an O dangling bond (backed by one Hf) near the interface of amorphous HfO2 on monolayer WSe2, 1.3 Å into the amorphous HfO2 from interface 1 by HSE06+D3(BJ) (remark: one site in one model; one charge is only metastable; this method missed its lab check) → trap level E_t(0/-1) measured from E_V of the WSe₂ monolayer -0.04 eV